* HfIrW3Zr in R3m: GGA-PBEsol (remark: doubtful: the cell and its end members may not have kept one structure) ΔH_mix relative to HfZrW4 (F-43m) and HfZrIr4 (F-43m) -15.31 meV/atom